According to PBEsol on r2SCAN geometries, an extra Al atom in amorphous TiB2 (relaxed from the largest voids, mean over sites) (remark: the same calculation in r2SCAN missed its lab check; a learned potential made the glass; the glass settled further at some sites; an estimate, as the glass settled further at some sites; other atoms move most in some hops; single hops understate the barrier to diffusion) has a solution energy at the transition state of the lowest-barrier hop (bulk Al reference) of 2.28 eV.